DFT results

LiZr4Zn7 (space group P2/m) by r²SCAN → magnetic moment 0.37 μB per atom
PdSb7Ti3 (space group Pnma) by r²SCAN → magnetic moment 0.00 μB per atom
Ca4ClN2 (space group R-3m) by r²SCAN → magnetic moment 0.00 μB per atom
AsGaSZn (space group Pmm2) by r²SCAN → magnetic moment 0.00 μB per atom